Simulation summary

Ti$_{2}$NiPtGe$_{2}$ (space group P$\bar{4}$m2) by DFT (LDA) → ΔE$_{mix}$ vs. F$\bar{4}$3m TiPtGe and F$\bar{4}$3m TiNiGe 21.23 meV atom⁻¹